Calculated properties

When H_i close to the Ge(001)–Al$_{2}$O$_{3}$ boundary (0.2 Å into the Ge from interface 1, the upper (001) face of Ge against Al2O3, bonded to 1 O at charge +1, bonded to 1 Ge at charge -1) is calculated with DFT (r2SCAN) (remark: one site in one model; one charge is only metastable; not converged with the cell's size; the same calculation in HSE06 missed its lab check), the thermodynamic transition level ε(0/-1) relative to the Ge valence band maximum is -0.20 eV.
We ran HISS on a near-interface Ge vacancy in GeO$_{2}$/Ge(001) (3.5 Å into the Ge from interface 1, at a site bonded to 4 Ge) (remark: one site in one model; a nearby site is lower; a lower state of another sort isn't counted; not converged with the cell's size; the same calculation in HSE06 missed its lab check) and found that its thermodynamic transition level ε(-1/-2) relative to the Ge valence band maximum is 0.55 eV.